compound  system  method  result
first intermediate of F⁻ attack on the Si-Ge bond of the SiGe cluster model Si(GeH<sub>3</sub>)(SiH<sub>3</sub>)(OH)-GeH<sub>3</sub> in aqueous solution  3 further explicit waters, etchant at 1 mol/L, associative path; at this point: adduct  B3LYP-D4/C-PCM  Si–Ge distance to the leaving group 2.554 Å; Si-F bond length (entering group) 1.805 Å; entering group–reaction centre–leaving group bond angle 175 °
first TS of the aqueous Si(GeH<sub>3</sub>)(OH)<sub>2</sub>-GeH<sub>3</sub> + HF reaction (Si-Ge bond breaking, cluster model of SiGe)  2 further explicit waters, etchant at 1 mol/L, associative path; at this point: Si-F forms and 2 H transfers  B3LYP-D4/C-PCM  Si–Ge distance to the leaving group 2.398 Å; magnitude of the imaginary vibrational frequency 463 cm⁻¹; bond-forming Si–F distance 1.890 Å; angle θ between the incipient bond and the bond to the leaving group (LG) 84 °
intermediate 2 for NH<sub>3</sub>-aided hydrolysis of the Si–Ge bond of SiH(GeH<sub>3</sub>)(OH)–GeH<sub>3</sub>, a cluster model of SiGe, in water  3 further explicit waters, etchant at 1 mol/L, associative path; at this point: with the bond broken and a new group on the center  B3LYP-D4/C-PCM  Si–Ge distance to the leaving group 4.201 Å
second transition state in the aqueous oxidation of the Si-Ge bond of Si(OH)3-GeH3 (a cluster model of SiGe) by H2O2 with F⁻  3 further explicit waters, etchant at 1 mol/L, its parts already together, multistep oxidation; at this point: Si-Ge breaks  B3LYP-D4/C-PCM  Si–Ge distance to the leaving group 2.977 Å; magnitude of the imaginary vibrational frequency 109 cm⁻¹
the third transition state in the aqueous cleavage of the Si-Ge bond of Si(OH)3-Ge(SiH3)3 (a cluster model of SiGe) by water  3 further explicit waters, in pure water, associative path; at this point: H transfer  B3LYP-D4/C-PCM  Si–Ge distance to the leaving group 4.759 Å; magnitude of the imaginary vibrational frequency 1154 cm⁻¹
1st intermediate of aq. Si-Ge cleavage by HF (Si(GeH<sub>3</sub>)(OH)<sub>2</sub>-GeH<sub>3</sub>, cluster model for SiGe)  6 further explicit waters, etchant at 1 mol/L, associative path; at this point: adduct  B3LYP-D4/C-PCM  Si–Ge distance to the leaving group 2.486 Å; Si-F bond length (entering group) 1.813 Å; entering group–reaction centre–leaving group bond angle 177 °
the third transition state in the aqueous cleavage of the Si-Ge bond of SiF3-Ge(GeH3)3 (a cluster model of SiGe) by water  3 further explicit waters, in pure water, associative path; at this point: H transfer  B3LYP-D4/C-PCM  Si–Ge distance to the leaving group 4.568 Å; magnitude of the imaginary vibrational frequency 820 cm⁻¹
first transition state in the aqueous cleavage of the Si-Ge bond of Si(OH)2-Ge on an edge of a ten-atom cage cut from silicon and capped with H, as on a (100) face, with Si elsewhere (a cluster model of SiGe) by F⁻  3 further explicit waters, etchant at 1 mol/L, associative path; at this point: Si-F forms  B3LYP-D4/C-PCM  Si–Ge distance to the leaving group 2.440 Å; magnitude of the imaginary vibrational frequency 147 cm⁻¹; bond-forming Si–F distance 2.267 Å; angle θ between the incipient bond and the bond to the leaving group (LG) 174 °
first transition structure for solution-phase (water) oxidation of the Si–Ge linkage of SiH(OH)<sub>2</sub>–GeH<sub>3</sub>, a cluster model of SiGe, by ClO⁻  3 further explicit waters, etchant at 1 mol/L, multistep oxidation; at this point: Si-O forms  B3LYP-D4/C-PCM  Si–Ge distance to the leaving group 2.398 Å; magnitude of the imaginary vibrational frequency 49 cm⁻¹; bond-forming Si–O distance 2.195 Å; angle θ between the incipient bond and the bond to the leaving group (LG) 84 °
the first transition state in the aqueous oxidation of the Si-Ge bond of SiH(OH)2-GeH3 (a cluster model of SiGe) by H2O2 with F⁻  3 further explicit waters, etchant at 1 mol/L, its parts already together, multistep oxidation; at this point: Si-F forms  B3LYP-D4/C-PCM  Si–Ge distance to the leaving group 2.384 Å; magnitude of the imaginary vibrational frequency 84 cm⁻¹; bond-forming Si–F distance 2.296 Å; angle θ between the incipient bond and the bond to the leaving group (LG) 78 °
third intermediate (INT3) in the aqueous cleavage of the Si-Ge bond of SiF<sub>3</sub>-Ge(GeH<sub>3</sub>)<sub>3</sub>, a cluster model of SiGe, by the HF<sub>2</sub>⁻ anion  3 further explicit waters, etchant at 1 mol/L, associative path; at this point: with the bond broken and a new group on the center  B3LYP-D4/C-PCM  Si–Ge distance to the leaving group 4.523 Å